First-principles data

NiAgCu5 [R3m], (11-20) surface, 6.5 Å film by DFT-r2SCAN -> work function 4.3 eV
hexagonal Sc$_{3}$NiAl$_{5}$ intermetallic [#189] by optB86b-vdW (remark: doubtful: it includes the strain energy of another functional's geometry) -> formation energy -0.6 eV/atom